Computed values

[DD-RSH-CAM, as a correction to r²SCAN] SrBON (space group P21/c), (10-2) surface (remark: about 0.6 eV less on a face of like energy): DD-RSH-CAM electron affinity = 0.18 eV, DD-RSH-CAM ionization potential of the most stable surface = 6.14 eV
[DFT-HSE06] AgCuMgSiS4 (space group Pc): computed VBM–CBM gap = 3.1 eV
[DFT-r2SCAN] Ga12Ir13Si16 (space group Pm-3m): net magnetic moment μ = 0.0 μB per atom
[DFT-HSE06] pyrochlore Zr2Sm2O7 (remark: 4f levels left out): computed lowest direct bandgap = 4.89 eV
[r²SCAN+rVV10] SnMg2PbAg4S8 (space group P-4), neutral vacant silver site: M_tot(with vacancy) − M_tot(pristine) = 0.00 μB
[DFT-HSE06] Na17Li3H2(CH3)2(CN2)8 (space group P1): computed lowest direct bandgap = 5.02 eV
[DFT-r2SCAN] CsLa2Ir2Si8 (space group Cmmm): bulk modulus B0 = 53 GPa
[DFT-r2SCAN] Hf3C2O2 (space group R-3m): mean atomic volume = 13 Å^3/atom
[DFT-r2SCAN] MgCuLiSe2(0001) (space group P3m1): specific surface energy = 0.4 J m⁻²
[DFT-r2SCAN] In3As5O12 (space group I-43m): net magnetic moment μ = 0.0 μB per atom
[r²SCAN+U] SnIn2FeO6 (space group Ibca): net magnetic moment μ = 0.0 μB per atom
[DFT-r2SCAN] Al2PdRh(01-15) (space group R-3m): workfunction = 4.7 eV
[DFT-r2SCAN] ZnBa2Ge2OS6 (space group P-421m): clamped-ion permittivity ε∞ computed with the r2SCAN functional = 4.42
[DFT-r2SCAN] LaScB2O6 (space group P21/m): ρ_calc = 4.58 g/cm³, decomposition energy (negative if stable) = 45 meV/atom, energy of cohesion = 7.01 eV per atom
[DFT-r2SCAN] PtW6Ta (space group P4/nmm): bulk modulus B0 = 297 GPa
[DFT-r2SCAN] GdCu8Mg3AlSi3Te4Se12 (space group Pm): ΔHf = -0.6 eV per atom
[DFT-r2SCAN] BeCdSn2P4 (space group I-4): shear modulus = 41 GPa, modulus of elasticity = 104 GPa
[r²SCAN+rVV10] LiAl7As6S2 (space group P-4m2): net magnetic moment μ = 0.0 μB per atom
[r²SCAN+D4] HfCl2 (space group P63/mmc): ΔHf = -1.9 eV per atom
[r²SCAN+rVV10] RaLaYSnOS (space group P4/nmm): mean atomic volume = 28 Å^3/atom
[band alignment in G0W0 (on r²SCAN's bands)] SrBa2TeO6(11-1) (space group C2/m) (remark: from the mean of two faces 0.7 eV apart; about 1.3 eV less on a face of like energy): ionisation energy of the most stable surface (G₀W₀) = 6.25 eV, G0W0 electron affinity of the most stable surface = 0.08 eV
[DFT-HSE06] VCuCs2S4 (space group Fddd): computed lowest direct bandgap = 2.63 eV, computed band gap with SOC = 2.29 eV
[DFT-r2SCAN] Re2PtN (space group P-6m2): computed VBM–CBM gap = 0.0 eV
[DFT-r2SCAN] Ta6Zr3C8 (space group P-31m): ρ_calc = 11.52 g/cm³, decomposition energy (negative if stable) = -15 meV/atom, energy of cohesion = 8.25 eV per atom, density of states at the Fermi level = 0.18 per eV per atom